Simulation summary

| Compound | Symmetry | Case | Method | Remark | ΔE_sub [eV] |
|---|---|---|---|---|---|
| Ga₂TeSe | P-6m2 | Ge_Ga defect (next to 1 Ga and 3 Te), 1 in 16 | rev-vdW-DF2 | doubtful: it includes the strain energy of another functional's geometry | 0.96 |
| MgCu2-type SrPt₂ | - | Ta_Sr defect, 1 in 8 | r²SCAN | - | 3.54 |
| Li₃LaCSe | Cm | P_Se defect, 1 in 4 | GGA-PBE | - | 1.76 |
| PdNiSi | P31m | Sn_Si defect (next to 3 Ni and 6 Pd), 1 in 9 | optB88-vdW | doubtful: it includes the strain energy of another functional's geometry | 0.86 |